First-principles data

r²SCANh gives the point defect Ge_Pb in LiZrRhPb (space group F4̄3m) (1 of 8 replaced) a calculated width of the largest electronic gap close to EF of 1.740 eV and a calculated energy of the lowest unoccupied state relative to the highest occupied state of 1.740 eV.
DFT-r2SCAN gives the point defect Sc_Sr in cubic perovskite SrSiO₃ (1 of 8 replaced) (remark: doubtful: the moment doesn't fit the electron count, so bands are partly filled on this k-mesh) a calculated width of the largest electronic gap close to EF of 3.812 eV and a calculated energy of the lowest unoccupied state relative to the highest occupied state of 0.000 eV.
DFT-HSE06 predicts that the point defect Arᵢ⁰ in Rb₂ZrBr₆ (space group I4/m) (supercell size: 36 atoms) has a calculated width of the largest electronic gap close to EF of 3.797 eV and a calculated energy of the lowest unoccupied state relative to the highest occupied state of 3.797 eV.
DFT (LDA) gives Tl substituting for Al in In2GaAl3As6 (space group P31m) (1 in 9) a calculated width of the largest electronic gap close to EF of 0.419 eV and a calculated energy of the lowest unoccupied state relative to the highest occupied state of 0.419 eV.
DFT-HSE06 predicts that the point defect Ge_C (next to 1 H) in LiC₂HO₂ (space group P1̄) (1 of 12 replaced) has a calculated width of the largest electronic gap close to EF of 2.662 eV and a calculated energy of the lowest unoccupied state relative to the highest occupied state of 2.662 eV.
DFT-HSE06 predicts that Hg4SSe3 (space group Pmn21) (remark: doubtful: the k-mesh, or the interpolation on it, may be too coarse) has a calculated width of the largest electronic gap close to EF of 0.272 eV.
When undoped SiO2 (amorphous, fused silica) is measured, the band gap is 8.7 eV. DFT-HSE06 gives Au substituting for Si in α-cristobalite SiO2 (space group P41212) (25% Au) a calculated width of the largest electronic gap close to EF of 2.815 eV, a calculated energy of the lowest unoccupied state relative to the highest occupied state of 0.000 eV, a total spin magnetic moment of the cell of 1 Bohr magnetons and a largest local magnetic moment (spin contribution) of 0.219 Bohr magnetons.
DFT-HSE06 gives a neutral Zr vacancy in SnZrCl6 (space group R-3) (32-atom cell) a calculated width of the largest electronic gap close to EF of 1.355 eV, a calculated energy of the lowest unoccupied state relative to the highest occupied state of 0.000 eV and a largest local magnetic moment (spin contribution) of 0.224 Bohr magnetons.